Compound, System, Theory, Remark, Result
amorphous In-Zn oxide (In:Zn = 1:3), "18 In atoms, defect-free, quenched sample 2", r2SCAN with semicore states, "such values missed their lab check, which had only other elements; a learned potential made the glass", mean size of the quadrupole coupling C_Q of ¹¹⁵In (over all) 209 MHz; mean size of the quadrupole coupling C_Q of ¹¹⁵In (over the 10 bonded to 5 O) 234 MHz; mean size of the quadrupole coupling C_Q of ¹¹⁵In (over the 8 bonded to 6 O) 178 MHz
amorphous In-Zn oxide (In:Zn = 1:1), "36 In atoms, defect-free, quenched sample 3", LAK on r2SCAN geometries, "such values missed their lab check, which had only other elements; a learned potential made the glass", mean size of the quadrupole coupling C_Q of ¹¹⁵In (over all) 195 MHz; mean size of the quadrupole coupling C_Q of ¹¹⁵In (over the 15 bonded to 5 O) 219 MHz; mean size of the quadrupole coupling C_Q of ¹¹⁵In (over the 21 bonded to 6 O) 178 MHz
amorphous InGaZnO4 (cooled at 270 K/ps), "24 In atoms, defect-free, quenched sample 4", r2SCAN, "such values missed their lab check, which had only other elements; a learned potential made the glass", mean size of the quadrupole coupling C_Q of ¹¹⁵In (over all) 200 MHz; mean size of the quadrupole coupling C_Q of ¹¹⁵In (over the 11 bonded to 5 O) 217 MHz; mean size of the quadrupole coupling C_Q of ¹¹⁵In (over the 12 bonded to 6 O) 192 MHz
non-crystalline In–Ga–Zn oxide with [In]:[Ga]:[Zn] = 2:1:2, "28 In atoms, melt-quench model no. 3, without defects", LAK on r2SCAN geometries, "such values missed their lab check, which had only other elements; a learned potential made the glass", mean size of the quadrupole coupling C_Q of ¹¹⁵In (over all) 192 MHz; mean size of the quadrupole coupling C_Q of ¹¹⁵In (over the 13 bonded to 5 O) 208 MHz; mean size of the quadrupole coupling C_Q of ¹¹⁵In (over the 15 bonded to 6 O) 178 MHz
non-crystalline In–Ga–Zn oxide with [In]:[Ga]:[Zn] = 2:1:1, "36 In atoms, melt-quench model no. 2, without defects", r2SCAN, "such values missed their lab check, which had only other elements; a learned potential made the glass", mean size of the quadrupole coupling C_Q of ¹¹⁵In (over all) 195 MHz; mean size of the quadrupole coupling C_Q of ¹¹⁵In (over the 16 bonded to 5 O) 205 MHz; mean size of the quadrupole coupling C_Q of ¹¹⁵In (over the 18 bonded to 6 O) 183 MHz
non-crystalline In–Ga–Zn oxide with [In]:[Ga]:[Zn] = 1:2:1, defect-free, r2SCAN, "such values missed their lab check, which had only other elements; a learned potential made the glass", mean size of the quadrupole coupling C_Q of ¹¹⁵In (mean over 4 quenched samples) 207 MHz; mean size of the quadrupole coupling C_Q of ¹¹⁵In (lowest of 4 quenched samples) 195 MHz; mean size of the quadrupole coupling C_Q of ¹¹⁵In (highest of 4 quenched samples) 221 MHz; scatter (1σ) of the mean size of the quadrupole coupling C_Q of ¹¹⁵In (over 4 quenched samples) 14 MHz
non-crystalline In–Ga–Zn oxide with [In]:[Ga]:[Zn] = 2:1:3, "24 In atoms, melt-quench model no. 2, without defects", r2SCAN with semicore states, "such values missed their lab check, which had only other elements; a learned potential made the glass", mean size of the quadrupole coupling C_Q of ¹¹⁵In (over all) 244 MHz; mean size of the quadrupole coupling C_Q of ¹¹⁵In (over the 15 bonded to 5 O) 250 MHz; mean size of the quadrupole coupling C_Q of ¹¹⁵In (over the 8 bonded to 6 O) 232 MHz
non-crystalline In–Ga–Zn oxide with [In]:[Ga]:[Zn] = 4:2:3, "32 In atoms, melt-quench model no. 6, without defects", r2SCAN with semicore states, "such values missed their lab check, which had only other elements; a learned potential made the glass", mean size of the quadrupole coupling C_Q of ¹¹⁵In (over all) 200 MHz; mean size of the quadrupole coupling C_Q of ¹¹⁵In (over the 3 bonded to 4 O) 157 MHz; mean size of the quadrupole coupling C_Q of ¹¹⁵In (over the 19 bonded to 5 O) 217 MHz; mean size of the quadrupole coupling C_Q of ¹¹⁵In (over the 10 bonded to 6 O) 180 MHz
non-crystalline In–Ga–Zn oxide with [In]:[Ga]:[Zn] = 3:1:2, "36 In atoms, melt-quench model no. 7, without defects", r2SCAN, "such values missed their lab check, which had only other elements; a learned potential made the glass", mean size of the quadrupole coupling C_Q of ¹¹⁵In (over all) 216 MHz; mean size of the quadrupole coupling C_Q of ¹¹⁵In (over the 13 bonded to 5 O) 220 MHz; mean size of the quadrupole coupling C_Q of ¹¹⁵In (over the 22 bonded to 6 O) 212 MHz
non-crystalline In–Ga–Zn oxide with [In]:[Ga]:[Zn] = 1:1:4, "12 In atoms, melt-quench model no. 3, without defects", r2SCAN with semicore states, "such values missed their lab check, which had only other elements; a learned potential made the glass", mean size of the quadrupole coupling C_Q of ¹¹⁵In (over all) 233 MHz; mean size of the quadrupole coupling C_Q of ¹¹⁵In (over the 8 bonded to 5 O) 218 MHz; mean size of the quadrupole coupling C_Q of ¹¹⁵In (over the 4 bonded to 6 O) 263 MHz
non-crystalline In–Ga–Zn oxide with [In]:[Ga]:[Zn] = 2:2:1, "28 In atoms, melt-quench model no. 3, without defects", HSE06 on r2SCAN geometries, "such values missed their lab check, which had only other elements; a learned potential made the glass", mean size of the quadrupole coupling C_Q of ¹¹⁵In (over all) 211 MHz; mean size of the quadrupole coupling C_Q of ¹¹⁵In (over the 6 bonded to 5 O) 240 MHz; mean size of the quadrupole coupling C_Q of ¹¹⁵In (over the 21 bonded to 6 O) 196 MHz
a-In-Zn-O (cation ratio In:Zn = 5:1), "60 In atoms, melt-quench model no. 1, without defects", HSE06 on r2SCAN geometries, "such values missed their lab check, which had only other elements; a learned potential made the glass", mean size of the quadrupole coupling C_Q of ¹¹⁵In (over all) 222 MHz; mean size of the quadrupole coupling C_Q of ¹¹⁵In (over the 3 bonded to 4 O) 224 MHz; mean size of the quadrupole coupling C_Q of ¹¹⁵In (over the 19 bonded to 5 O) 240 MHz; mean size of the quadrupole coupling C_Q of ¹¹⁵In (over the 38 bonded to 6 O) 212 MHz
amorphous form of In₂O₃, "72 In atoms, melt-quench model no. 2, without defects", LAK on r2SCAN geometries, "such values missed their lab check, which had only other elements; a learned potential made the glass", mean size of the quadrupole coupling C_Q of ¹¹⁵In (over all) 197 MHz; mean size of the quadrupole coupling C_Q of ¹¹⁵In (over the 41 bonded to 5 O) 207 MHz; mean size of the quadrupole coupling C_Q of ¹¹⁵In (over the 28 bonded to 6 O) 183 MHz
amorphous In-Ga-Zn oxide (In:Ga:Zn = 3:1:1), "42 In atoms, defect-free, quenched sample 3", r2SCAN with semicore states, "such values missed their lab check, which had only other elements; a learned potential made the glass", mean size of the quadrupole coupling C_Q of ¹¹⁵In (over all) 212 MHz; mean size of the quadrupole coupling C_Q of ¹¹⁵In (over the 18 bonded to 5 O) 234 MHz; mean size of the quadrupole coupling C_Q of ¹¹⁵In (over the 23 bonded to 6 O) 193 MHz
non-crystalline In–Ga–Zn oxide with [In]:[Ga]:[Zn] = 2:3:1, "24 In atoms, melt-quench model no. 2, without defects", LAK on r2SCAN geometries, "such values missed their lab check, which had only other elements; a learned potential made the glass", mean size of the quadrupole coupling C_Q of ¹¹⁵In (over all) 189 MHz; mean size of the quadrupole coupling C_Q of ¹¹⁵In (over the 9 bonded to 5 O) 188 MHz; mean size of the quadrupole coupling C_Q of ¹¹⁵In (over the 14 bonded to 6 O) 190 MHz
non-crystalline In–Ga–Zn oxide with [In]:[Ga]:[Zn] = 5:1:6, "30 In atoms, melt-quench model no. 4, without defects", HSE06 on r2SCAN geometries, "such values missed their lab check, which had only other elements; a learned potential made the glass", mean size of the quadrupole coupling C_Q of ¹¹⁵In (over all) 193 MHz; mean size of the quadrupole coupling C_Q of ¹¹⁵In (over the 3 bonded to 4 O) 213 MHz; mean size of the quadrupole coupling C_Q of ¹¹⁵In (over the 12 bonded to 5 O) 194 MHz; mean size of the quadrupole coupling C_Q of ¹¹⁵In (over the 15 bonded to 6 O) 189 MHz